Simulation summary

formula; space group; case; method; remark; result
langasite-type La3Ga5ZrO14; -; -; DFT (r2SCAN); -; magnetization M 0.0 μ_B/atom
tetragonal Ba2ZnN2; I4/mmm, No. 139; -; QSGW; -; calculated VBM–CBM gap 2.2 eV
monoclinic Ca3MgV12O32; C2/m, No. 12; -; hybrid DFT (HSE06); -; formation energy per atom -2.6 eV per atom
monoclinic Ba2Ir2Sn; C2/c, No. 15; -; DFT (r2SCAN); -; formation energy per atom -0.5 eV per atom
hexagonal CaPd2Cu3; P6/mmm, No. 191; (11-20) facet; DFT (r2SCAN); -; workfunction 4.0 eV
triclinic Cs24Cr7VO28; P1, No. 1; -; hybrid DFT (HSE06); -; formation energy per atom -1.7 eV per atom
Y2PtSn; Fm-3m; -; DFT (r2SCAN); -; magnetization M 0.0 μ_B/atom
KBiCu2S3; P-1; (010) surface; r2SCAN+rVV10; -; ionization energy 4.3 eV
orthorhombic Sr8PbCu7F32; Immm, No. 71; -; r2SCAN+U; -; cell volume per atom 15 A^3/atom
triclinic OsZn8Ge7As12P4; P1, No. 1; -; DFT (r2SCAN); -; magnetization M 0.0 μ_B/atom
In3GaO6; Ia-3; interstitial H; a hydrogen-like model (on r2SCAN's band mass); a hydrogen-like estimate; "EC − ED (DD-RSH-CAM) 0.02 eV; distance of the deepest charge transition level from the closer band edge, calculated with DD-RSH-CAM 0.02 eV"
hexagonal BaThCl6; P-6, No. 174; -; r2SCAN+rVV10; -; "shear modulus 15 GPa; Young's modulus E 39 GPa"
TiNb3S6; P6322; -; DFT (r2SCAN); -; "volumetric mass density 4.73 g/cm^3; energy relative to competing phases -38 meV per atom; atomisation energy per atom 5.64 eV per atom; DOS(EF) 0.04 per eV per atom"
cubic Pt7Cd; Fm-3m, No. 225; (110) facet; DFT (r2SCAN); -; workfunction 5.0 eV
rhombohedral Ta4C2N; R-3m, No. 166; isolated Sb impurity; DFT (r2SCAN); -; "enthalpy of solution of Sb 3.59 eV; Sb solution enthalpy at saturation 3.59 eV; change in crystal volume on incorporating a single antimony impurity 3.8 Å3"
B16As8P7N; I-4; (101) surface; DFT (r2SCAN); may be polar; specific surface energy 2.0 J/m2
Fe6AlGe; R-3m; (0001) surface; DFT (r2SCAN); -; specific surface energy 1.8 J/m2
tetragonal Fe6AlSn; P4/mmm, No. 123; -; DFT (r2SCAN); -; compression modulus 149 GPa
triclinic NbSbO4; P-1, No. 2; -; an optimally tuned hybrid (PBE-based, with a spin-orbit correction); -; calculated difference between the minimum direct gap and the fundamental gap with the optimally tuned hybrid functional 0.01 eV
monoclinic AgHgS; C2/m, No. 12; -; hybrid DFT (HSE06); -; calculated VBM–CBM gap 1.9 eV
Hf2InN; P63/mmc; (0001) surface; DFT (r2SCAN); -; specific surface energy 1.9 J/m2
tetragonal ZnMnSnO4; P4_122, No. 91; -; r2SCAN+U; -; "calculated minimum direct band gap 0.94 eV; calculated band-gap energy (incl. SOC) 0.94 eV"
monoclinic CuMgF5; C2/c, No. 15; -; DFT (r2SCAN); -; magnetization M 0.0 μ_B/atom
orthorhombic Sc3Se; Pnma, No. 62; -; DFT (r2SCAN); the magnetic order is undecided; "maximum local magnetic moment 0.10 Bohr magnetons; spontaneous magnetization 0.00 T; abs(P(EF)) 0.00 %; ferromagnetic stabilization energy relative to the lowest competing magnetic order -3 meV per magnetic atom"